Simulation summary

compound & space group & case & functional & remark & electron affinity [eV] \\
\hline
Al$_2$Te$_5$ & C2/m, #12 & 2D form, layer count 3 & HSE06+D3 & - & 3.56 \\
HfGeN2O & Cc & (010) surface, 12.3 Å film & SG4 & - & 2.70 \\
SnZnSSe & R3m, #160 & 2D form, layer count 3 & DFT (LDA) & doubtful & 4.29 \\
CdZn$_4$S$_3$Te$_2$(010) slab & Imm2, #44 & film thickness 8.1 Å & DFT-HSE06 & - & 3.55 \\
CdO & P63/mmc & (0001) surface, 4.7 Å film & DFT-r2SCAN & - & 4.53 \\
IrSbP & P21/c & (010) surface, 6.2 Å film & DFT-HSE06 & - & 4.41 \\
AsSBr & P2$_1$/m, #11 & 2D form, 1-layer-thick film & r2SCAN+D3(BJ)-ATM & - & 4.72 \\
clinopyroxene CaZnGe2O6 & C2/c & (001) surface, 7.9 Å film & DFT (LDA) & - & 4.13 \\
In$_2$Ga$_2$S$_5$Se(100) slab & C2, #5 & film thickness 13.9 Å & DFT-HSE06 & doubtful: the cells may differ in a second way, such as a distortion that only some of them made, so their differences needn't come from the stated change & 4.93 \\
rutile VO2 & P42/mnm & (101) surface, 9.5 Å film & DFT-HSE06 & doubtful & 5.03 \\
PdTeO3 & P21/m & sheet, 2 layers & DFT-PBEsol & - & 3.59 \\
GeAs2 & Pbam & sheet, 1 layer & r2SCAN+D3(BJ) & - & 3.88 \\
Ca$_2$PbSnO$_6$(010) slab & P2$_1$/c, #14 & film thickness 11.6 Å & DFT (LDA) & - & 5.44 \\
LiFeAl2O6 & C2/m & (010) surface, 12.6 Å film & HISS & not the ground state & 4.92 \\
HgZn4Te5 & Imm2 & (100) surface, 4.3 Å film & DFT-PBEsol & - & 3.30 \\
Ba$_2$SrSeO$_6$(110) slab & Fm-3m, #225 & film thickness 8.8 Å & BLYP & - & 2.25 \\